Within PBE0-D3(BJ)//ωB97X-D3(BJ), the pre-reaction complex of the gas-phase protolysis Nb(CH3O)5 + N2H4 → Nb(NH2NH)(CH3O)4 + CH3OH (spin-zero state) (remark: not checked against measurements) is found to have an enthalpy at 298 K relative to the separated reactants of -68.9 kJ/mol. Zn on Y's site in cubic Y2O3 (Ia-3) (charge +2, spin 3/2, on the Y site with 6 O at a mean 2.28 Å, about C3 symmetry, nucleus: Y with 6 O at 2.20 to 2.39 Å, 2.39 Å from the atom with the most spin, mean of 3 alike) was studied in HSE (remark: a lower, rearranged state exists; the ground state is unsure; the isotropic part lacks core polarization), where its isotropic ⁸⁹Y hyperfine coupling a equals 2.27 MHz and its axial ⁸⁹Y hyperfine coupling b (A∥ = a + 2b) equals -0.38 MHz.